Calculated properties

1. 1T-SiTe₂ (P3̄m1, trigonal), substitutional Ru impurity at the Si site (RuSi), sublattice concentration 1/9: rev-vdW-DF2 average DOS within approximately ±0.4 eV of the Fermi level 0.559 states/eV per atom
2. SrMg₂Rh (R3m, rhombohedral): optPBE-vdW average DOS within approximately ±0.4 eV of the Fermi level 0.503 states/eV per atom
3. LaRuAsO (P4/nmm, tetragonal), substitutional Zr impurity at the La site (ZrLa), 12.5% Zr-doped: BEEF-vdW average DOS within approximately ±0.4 eV of the Fermi level 0.273 states/eV per atom
4. Cu₁₀Zn₈InSn (I4/mmm, tetragonal): r²SCAN average DOS within approximately ±0.4 eV of the Fermi level 0.212 states/eV per atom